First-principles data

Sc3InS6 in R3 (at 600 K) was studied in r2SCAN meta-GGA, where its frequency below which phonons contribute 50% of κL in 100 nm grains equals 53 1/cm and its frequency below which phonons contribute 90% of κL in 100 nm grains equals 196 1/cm.

monoclinic MnAlO(PO4) in P21/c, No. 14 (calculated at 300 K) was studied in r2SCAN+U, where its frequency below which phonons contribute 50% of κL in 100 nm grains equals 78 1/cm and its frequency below which phonons contribute 90% of κL in 100 nm grains equals 228 1/cm.

perovskite Mn2FeSbO6 (calculated at 600 K) was studied in r2SCAN+U, where its frequency below which phonons contribute 50% of κL in 100 nm grains equals 77 1/cm and its frequency below which phonons contribute 90% of κL in 100 nm grains equals 309 1/cm.

Within r2SCAN meta-GGA, CaGeS2 in Pmc21 (at 300 K) is found to have a frequency below which phonons contribute 50% of κL in 100 nm grains of 77 1/cm and a frequency below which phonons contribute 90% of κL in 100 nm grains of 214 1/cm.

YBr3 in R-3 (at 300 K) was studied in r2SCAN+rVV10, where its frequency below which phonons contribute 50% of κL in 100 nm grains equals 31 1/cm and its frequency below which phonons contribute 90% of κL in 100 nm grains equals 99 1/cm.

Within r2SCAN+U, rhombohedral Mn2FeCr3O8 in R-3m, No. 166 (calculated at 300 K) is found to have a frequency below which phonons contribute 50% of κL in 100 nm grains of 105 1/cm and a frequency below which phonons contribute 90% of κL in 100 nm grains of 268 1/cm.

Within r2SCAN+rVV10, monoclinic C2H3K2O5P in P21/c, No. 14 (calculated at 300 K) is found to have a frequency below which phonons contribute 50% of κL in 100 nm grains of 40 1/cm and a frequency below which phonons contribute 90% of κL in 100 nm grains of 144 1/cm.

Bi2MnS4 in C2/m (at 300 K) was studied in r2SCAN meta-GGA, where its frequency below which phonons contribute 50% of κL in 100 nm grains equals 38 1/cm and its frequency below which phonons contribute 90% of κL in 100 nm grains equals 153 1/cm.

Within r2SCAN meta-GGA, rhombohedral Sr3MgPdO6 in R-3c, No. 167 (calculated at 600 K) is found to have a frequency below which phonons contribute 50% of κL in 100 nm grains of 84 1/cm and a frequency below which phonons contribute 90% of κL in 100 nm grains of 234 1/cm.

Within r2SCAN+U, triclinic Ba2Fe(BO3)2 in P-1, No. 2 (calculated at 300 K) is found to have a frequency below which phonons contribute 50% of κL in 100 nm grains of 62 1/cm and a frequency below which phonons contribute 90% of κL in 100 nm grains of 249 1/cm.

Within r2SCAN+rVV10, trigonal Sr3TeSe2 in P-3m1, No. 164 (calculated at 600 K) is found to have a frequency below which phonons contribute 50% of κL in 100 nm grains of 71 1/cm and a frequency below which phonons contribute 90% of κL in 100 nm grains of 118 1/cm.

half-Heusler TiCoAs in F-43m, No. 216 (calculated at 300 K) was studied in r2SCAN meta-GGA, where its frequency below which phonons contribute 50% of κL in 100 nm grains equals 151 1/cm and its frequency below which phonons contribute 90% of κL in 100 nm grains equals 239 1/cm.

Within r2SCAN meta-GGA, SrUO4 in Pbcm (at 300 K) is found to have a frequency below which phonons contribute 50% of κL in 100 nm grains of 76 1/cm and a frequency below which phonons contribute 90% of κL in 100 nm grains of 492 1/cm.

Within r2SCAN+rVV10, Ba2VSe4 in P21/m (at 600 K) is found to have a frequency below which phonons contribute 50% of κL in 100 nm grains of 35 1/cm and a frequency below which phonons contribute 90% of κL in 100 nm grains of 182 1/cm.

3R-molybdenum(IV) telluride (calculated at 300 K) was studied in r2SCAN+rVV10, where its frequency below which phonons contribute 50% of κL in 100 nm grains equals 65 1/cm and its frequency below which phonons contribute 90% of κL in 100 nm grains equals 103 1/cm.

huntite-type terbium aluminium borate (calculated at 600 K) was studied in r2SCAN meta-GGA, where its frequency below which phonons contribute 50% of κL in 100 nm grains equals 142 1/cm and its frequency below which phonons contribute 90% of κL in 100 nm grains equals 380 1/cm.